At the r²SCAN+rVV10 level, LaGa2(10-12) on a sodium bromide (100) substrate shows a shortest interfacial contact distance of 2.97 Å and an interfacial dipole energy of 0.990 eV.
At the r²SCAN+rVV10 level, barium oxide (100) on a bismuth metasilicate (100) substrate shows a shortest interfacial contact distance of 2.16 Å and an interfacial dipole energy of -3.49 eV.
At the r²SCAN+rVV10 level, tungsten mononitride (10-10) on a calcium sulfide (100) substrate, coincidence cell 2 shows a shortest interfacial contact distance of 2.99 Å and an interfacial dipole energy of 0.129 eV.
At the r²SCAN+rVV10 level, Co2MnSn(111) on a cubic zinc sulfide (111)A substrate shows a shortest interfacial contact distance of 2.12 Å and an interfacial dipole energy of 0.216 eV.